Calculated properties

Compound  Symmetry  System  experiment  Method  Remark  Result
Sc2W3Si4  Pnma  (010) surface  -  r²SCAN  -  E_surf 1.97 J m⁻²
As2Se5 (001) surface  P-1, no. 2  -  -  r²SCAN  -  E_surf 0.03 J m⁻²
B31 NiSi  -  -  formation enthalpy = -89.6 kJ/mol (298 K)  r²SCAN  -  enthalpy of formation -0.47 eV atom⁻¹
AlNiTa4 (221) surface  P4/nbm, no. 125  ISPIN = 1  -  r²SCAN  -  work function Φ 4.14 eV
Tm3N2  P-3m1, no. 164  -  -  r2SCAN+rVV10  -  sliding energy barrier 11.42 meV Å⁻²; energy barrier for interlayer sliding at the more resistant gap if two exist 11.42 meV Å⁻²
Hf2CeN4 (001) surface  Cmcm, no. 63  -  -  r2SCAN+rVV10  -  E_surf 1.84 J m⁻²
Ru2B3 (10-10) surface  P6_3/mmc, no. 194  -  -  r²SCAN  -  non-dissociative H2O adsorption energy with the r2SCAN functional -0.72 eV
NbHf2C3  P-3m1, no. 164  -  -  r²SCAN  -  mass density 11.17 g/cm³; energy above the convex hull of competing phases 0 meV atom⁻¹; cohesive energy 7.98 eV atom⁻¹; N(E_F) 0.25 per eV per atom
PtK2Te2  Immm, no. 71  -  -  HSE06  -  computed electronic band gap 1.53 eV
Hg7PbTl24Br40 (100) surface  I-4m2, no. 119  -  -  r²SCAN  perhaps lowered by a distortion  E_surf 0.12 J m⁻²
Sn3CuNb5  P6_3/mcm, no. 193  -  -  r2SCAN+rVV10  -  mass density 8.97 g/cm³; energy above the convex hull of competing phases -1 meV atom⁻¹; cohesive energy 5.58 eV atom⁻¹; N(E_F) 0.49 per eV per atom
cubic Ca3AsN  -  -  -  r²SCAN  -  enthalpy of formation -1.29 eV atom⁻¹
GeSe15O32  Cm, no. 8  -  -  HSE06+D3  -  magnetic moment 0.00 μB per atom
RbBa2Bi3O9  P-3m1  -  -  r²SCAN  -  enthalpy of formation -1.77 eV atom⁻¹
Ga7BN8  Cm  -  -  r2SCAN+rVV10  -  magnetic moment 0.00 μB per atom
MgPd5Ag2  I4/mmm  (001) surface  -  r²SCAN  -  E_surf 1.39 J m⁻²